Simulation summary

compound; space group; system; method; remark; mean Fermi velocity [10⁵ m/s]
Zr2TiAu intermetallic; P4/mmm; +1.6% biaxial strain in the (100) plane; DFT (r2SCAN); doubtful; 2.484
RhIn intermetallic; P63/mmc; on the lattice of PdIn; rSCAN; doubtful; 2.385
Al2ScSn intermetallic; P4/mmm; on the lattice of Mg2ScSn; DFT (r2SCAN); doubtful; 6.023
La2GaSe; R-3m; -; DFT (LDA); doubtful; 3.639
Ti2C; P-3m1; -; DFT (r2SCAN); doubtful; 2.681
Ni2CuGa intermetallic; P4/mmm; +4.5% shear strain between [110] and [001]; OFR2; doubtful; 3.772
RuPtGa2 intermetallic; Fm-3m; -; WC; doubtful; 4.330
ScIn2Al intermetallic; P4/mmm; on the lattice of YIn2Al; hybrid DFT (HSE06); doubtful; 4.866
ordered YIn0.5Al0.5; Amm2; -; DFT (LDA); doubtful; 2.689
IrNi3 intermetallic; Pm-3m; -; r2SCAN+rVV10; doubtful; 2.606
scandium zinc gallium silicide (ScZnGaSi); Pmmm; on the lattice of ScZnGaAl; DFT (LDA); doubtful; 6.360
AgCu2 intermetallic; I4/mmm; -; optB88-vdW; doubtful; 9.748